* IrSnSe₄ (C2/m, no. 12), substitutional S on the Se site (S_Se) (next to 1 Ir and 2 Sn), 1 in every 24 substituted: rVV10 substitution energy E_sub -0.27 eV
* Cr₄AlB₆ MAB phase, substitutional In on the Al site (In_Al), 1 in every 4 substituted: DFT (LDA) (remark: doubtful: it includes the strain energy of another functional's geometry) substitution energy E_sub 2.11 eV